Simulation summary

1. O interstitial in 4:1:1 (In:Ga:Zn) amorphous In-Ga-Zn oxide, at a site where it rests at charge 0 as a peroxide ion, with O bonded to Zn at 2.04 Å, In at 2.20 Å, In at 2.46 Å, and O bonded to In at 2.10 Å, In at 2.35 Å, Fermi level at the conduction band minimum, against ½O2: HISS (remark: a learned potential made the glass; not checked against measurements, and a related check on crystals missed; one site in one model) E<sub>form</sub>, charge state 0 1.02 eV, E<sub>form</sub>, charge state -2 -1.36 eV
2. pristine Ru(0001), C atom (in C14H17Ru; bonded to 3 C and Ru; C-C 1.43 to 1.50 Å, C-Ru 2.17 Å) of the adsorbed product of the step Ru(EtCp)2 → C14H17Ru* + H* (Ru(EtCp)2 dissociates at a C-H bond of an ethyl's CH3), coverage 0.99 per nm²: RPBE ΔSCF on r2SCAN+rVV10 geometries (remark: its lab check passed, but had no case like this; the product may have lower forms; the hole is probably overscreened in this small cell; a charge-transfer final state, so the main line may lie higher) binding energy of the C 1s photoemission line (zero at the Fermi level, calibrated using one measured line) 285.42 eV
3. polar orthorhombic (Pca21) Hf0.5Zr0.5O2 with La on 6.25% of the cation sites and compensating vacancies on 1.56% of the O sites, (001) film at -3% biaxial strain, one quasi-random Hf15Zr15La2O63 cell, lowest unconstrained path found for polarization reversal in 32 formula units: r2SCAN+rVV10 (remark: not checked against measurements; the path passes a structure below both polar states) ferroelectric switching barrier 23.6 meV per formula unit
4. reaction ZrCl(OH)(g) + e⁻ → ZrCl⁺(g) + OH(g) + 2e⁻: B2GP-PLYP-D3(BJ)//ωB97X-D3(BJ) (remark: not checked against measurements; a ground state's spin is unsure) thermochemical threshold at 0 K 12.24 eV